Simulation summary

γ-TiCu (P4/nmm), start: r²SCAN
functional: G₀W₀@r2SCAN
G0W0 quasiparticle weight at the Fermi level (r2SCAN starting point): 0.66
G0W0 band narrowing at the Fermi level (r2SCAN starting point): 1 %
width of the occupied bands in r²SCAN-based single-shot GW: 8.31 eV

Ba5 I3 Te3 (C2/m), start: r²SCAN
functional: G₀W₀@r2SCAN
G0W0 quasiparticle weight at the Fermi level (r2SCAN starting point): 0.619
G0W0 band narrowing at the Fermi level (r2SCAN starting point): -5 %
width of the occupied bands in r²SCAN-based single-shot GW: 0.49 eV

Ba2CaOsO6 (Fm-3m), start: r²SCAN
functional: G₀W₀@r2SCAN
G0W0 quasiparticle weight at the Fermi level (r2SCAN starting point): 0.45
G0W0 band narrowing at the Fermi level (r2SCAN starting point): 4 %
width of the occupied bands in r²SCAN-based single-shot GW: 0.83 eV

Mo6 O17 Tl1 (P-3m1), start: r²SCAN
functional: G₀W₀@r2SCAN
G0W0 quasiparticle weight at the Fermi level (r2SCAN starting point): 0.64
G0W0 band narrowing at the Fermi level (r2SCAN starting point): -13 %
width of the occupied bands in r²SCAN-based single-shot GW: 0.95 eV

L12 ScIr3 (Pm-3m), start: r²SCAN
functional: G₀W₀@r2SCAN
G0W0 quasiparticle weight at the Fermi level (r2SCAN starting point): 0.73
G0W0 band narrowing at the Fermi level (r2SCAN starting point): 3 %
width of the occupied bands in r²SCAN-based single-shot GW: 9.28 eV

O6 Rb1 W2 (Fd-3m), start: r²SCAN
functional: G₀W₀@r2SCAN
G0W0 quasiparticle weight at the Fermi level (r2SCAN starting point): 0.563
G0W0 band narrowing at the Fermi level (r2SCAN starting point): 3 %
width of the occupied bands in r²SCAN-based single-shot GW: 0.46 eV

La2 Mg1 N2 (I4/mmm), start: r²SCAN
functional: G₀W₀@r2SCAN
G0W0 quasiparticle weight at the Fermi level (r2SCAN starting point): 0.67
G0W0 band narrowing at the Fermi level (r2SCAN starting point): -11 %
width of the occupied bands in r²SCAN-based single-shot GW: 4.72 eV

H3 Nb4 S6 Se2 (P63/mmc), start: r²SCAN
functional: G₀W₀@r2SCAN
G0W0 quasiparticle weight at the Fermi level (r2SCAN starting point): 0.678
G0W0 band narrowing at the Fermi level (r2SCAN starting point): -19 %
width of the occupied bands in r²SCAN-based single-shot GW: 5.67 eV

Os1 Ta2 W1 (Fm-3m), start: r²SCAN
functional: G₀W₀@r2SCAN
G0W0 quasiparticle weight at the Fermi level (r2SCAN starting point): 0.74
G0W0 band narrowing at the Fermi level (r2SCAN starting point): -1 %
width of the occupied bands in r²SCAN-based single-shot GW: 9.30 eV

N4 Sc1 Zr4 (I4/m), start: r²SCAN
functional: G₀W₀@r2SCAN
G0W0 quasiparticle weight at the Fermi level (r2SCAN starting point): 0.71
G0W0 band narrowing at the Fermi level (r2SCAN starting point): -2 %
width of the occupied bands in r²SCAN-based single-shot GW: 2.84 eV